Simulation summary

We ran PBEsol on a neutral Rh-on-Nb antisite (site 1 of 3) in RhNb₇ [R3̄m, #166] (calculated in a cell of 32 atoms) and found that its N(E) within ~0.4 eV of EF is 0.875 states/eV per atom. When an AuCs₃Ge₄(100) slab [Pmmn, #59] (10.7 Å thin film) is calculated with r2SCAN, the valence band maximum below the vacuum level is 2.51 eV. When the neutral Co vacancy (next to 6 Co, 3 Ni and 3 Pd) in Ni₂PdCo₃ [P6̄m2, #187] (calculated in a cell of 54 atoms) is calculated with PBEsol (remark: doubtful), the net spin magnetisation per cell is 58.79 Bohr magnetons. When a sheet of Sn3ZnO4 [Amm2] (2 layers) is calculated with HSE06+D3, the theoretical minimum direct energy gap is 2.520 eV. When a Zn-on-Mn substitution in HMnOCl [Cmc2₁, #36] (1 in every 8 substituted) is calculated with r2SCAN, the cell parameter a is 3.474 angstrom, the b-axis length is 6.005 angstrom, the lattice constant c is 10.30 angstrom, the average distance from the dopant site to its 3 nearest neighbors is 2.090 angstrom and the relative change in mean atomic volume is -0.836 %. We ran PBEsol on the neutral Mn vacancy (site 2 of 2) in ordered MnFeCoGa₀.₅Al₀.₅ [P4̄m2, #115] (calculated in a cell of 32 atoms) (remark: doubtful) and found that its mean outward displacement of first-shell atoms from the defect site is -0.029 angstrom and its max. displacement of host atoms is 0.108 angstrom. When a RhCsSe₂(112̄0) slab [P3̄m1, #164] (7.7 Å thin film) is calculated with r2SCAN+D3(BJ)-ATM, the specific surface energy is 0.59 J/m^2. When ordered Hf₀.₇₅Zr₀.₂₅IrSb [P4̄2m, #111] is calculated with r2SCAN, the E_f is -0.75 eV per atom.